Calculated properties

C12H4F4At2O2 in P-1, #2 was studied in rVV10 (remark: without LO-TO splitting), where its ω_max(Γ) equals 3132 1/cm.

C46H26Br6N8O12 in P-1 (at 3 GPa) was studied in SevenNet-l3i5+D3(BJ) (machine-learned potential) (remark: without LO-TO splitting), where its ω_max(Γ) equals 3354 1/cm.

GeClF3 in Cmc2_1, #36 (at 4 GPa) was studied in MACE-MPA-0+D3(BJ) (machine-learned potential) (remark: without LO-TO splitting), where its ω_max(Γ) equals 681 1/cm.

Ni4Pd4Fe in C2/m, #12 was studied in SevenNet-l3i5 (machine-learned potential) (remark: without LO-TO splitting), where its ω_max(Γ) equals 245 1/cm.

Within optB88-vdW, TlRhNbLi in F-43m, #216 (remark: without LO-TO splitting) is found to have an ω_max(Γ) of 377 1/cm.

Sc2GeO5 in C2/c, #15 (+2% uniaxial strain along [010]) was studied in DFT-r2SCAN (remark: without LO-TO splitting), where its ω_max(Γ) equals 835 1/cm.

Ir4MnGd2As3 in P-4m2, #115 was studied in MACE-MPA-0 (machine-learned potential) (remark: without LO-TO splitting), where its ω_max(Γ) equals 262 1/cm.

Within DFT-PBEsol, Sn3As4 in P-43m, #215 (at 3 GPa) (remark: without LO-TO splitting) is found to have an ω_max(Γ) of 230 1/cm.

Within SevenNet-l3i5 (machine-learned potential), SrBaGe4O6 in Amm2, #38 (remark: without LO-TO splitting) is found to have an ω_max(Γ) of 693 1/cm.

Within SevenNet-0 (machine-learned potential), BiSnRb in P6_3mc, #186 (remark: without LO-TO splitting) is found to have an ω_max(Γ) of 115 1/cm.

PdPt6Fe in P4/mmm, #123 was studied in MACE-MPA-0 (machine-learned potential) (remark: without LO-TO splitting), where its ω_max(Γ) equals 199 1/cm.

Mo2WTiSi2Ge6 in Imm2, #44 was studied in MACE-MPA-0 (machine-learned potential) (remark: without LO-TO splitting), where its ω_max(Γ) equals 311 1/cm.

Within DFT-PBEsol, Ga4ZnPd3Sr2 in P-4m2, #115 (remark: without LO-TO splitting) is found to have an ω_max(Γ) of 198 1/cm.

Within PET-OMat-S (machine-learned potential), Mn5Ti4Y in P4/mmm, #123 (remark: without LO-TO splitting) is found to have an ω_max(Γ) of 244 1/cm.

Within rVV10, C8O4S2 in Pnnm, #58 (remark: without LO-TO splitting) is found to have an ω_max(Γ) of 1770 1/cm.

C3H20Cl2N2O5Pt in P-1 (at 1.5 GPa) was studied in rVV10 (remark: without LO-TO splitting), where its ω_max(Γ) equals 3605 1/cm.

Within SevenNet-l3i5 (machine-learned potential), Na3ClBr2 in P-3m1, #164 (remark: without LO-TO splitting) is found to have an ω_max(Γ) of 189 1/cm.

Pd2TiHfGe4 in P4mm, #99 was studied in DFT-PBEsol (remark: without LO-TO splitting), where its ω_max(Γ) equals 244 1/cm.

Within MACE-MPA-0 (machine-learned potential), Cr2NiScO6 in R3, #146 (remark: not the ground state; without LO-TO splitting) is found to have an ω_max(Γ) of 563 1/cm.

Within MACE-MPA-0 (machine-learned potential), Zn6Te5S in I222, #23 (remark: without LO-TO splitting) is found to have an ω_max(Γ) of 232 1/cm.

Within PET-OMat-S (machine-learned potential), AgRh7 in Fm-3m, #225 (remark: without LO-TO splitting) is found to have an ω_max(Γ) of 243 1/cm.

Within PET-OMat-S (machine-learned potential), Re5Fe in Cmmm (remark: without LO-TO splitting) is found to have an ω_max(Γ) of 206 1/cm.

Within EAM (force field), CoNi2Cu2 in P-3m1 (remark: without LO-TO splitting) is found to have an ω_max(Γ) of 297 1/cm.

Li2BaSiS3Se in P1, #1 was studied in MACE-MPA-0 (machine-learned potential) (remark: without LO-TO splitting), where its ω_max(Γ) equals 475 1/cm.